amorphous SiO2 with 4.1×10¹⁴ OH/cm², reaction O-H* + Ru(EtCp)2 → O-Ru(EtCp)* + EtCpH (Ru(EtCp)2 = bis(ethylcyclopentadienyl)ruthenium) at a full inhibitor layer of tris(dimethylamino)(methyl)silane (bound by SiMe(NMe2)3 + H* → SiC5H15N2* + C2H7N; 1.4 per nm²), less one molecule per cell,, surface cell area 1.45 nm², p = 10 Pa by transition-state theory on optB88-vdW//r²SCAN+rVV10 (remark: not checked against measurements; one patch of a glass that a learned potential made; the slab has a lower form; with estimated vibrations) => log10(k_des/s⁻¹) of the gaseous product at 250 °C -0.7, log10 of the fraction of impinging molecules that react at 250 °C -11.7
m-HfO2(-111) with surface chlorine in both bridging (6.9 nm⁻²) and terminal (2.3 nm⁻²) positions, reaction Ru(dmbd)(CO)3 → Ru(dmbd)(CO)2* + CO (Ru(dmbd)(CO)3 = tricarbonyl(2,3-dimethylbutadiene)ruthenium), surface cell area 1.31 nm², p = 10 Pa by transition-state theory on optB88-vdW//r²SCAN+rVV10 (remark: not checked against measurements; includes the strain of a crowded layer) => log10(k_des/s⁻¹) of the gaseous product at 250 °C 12.7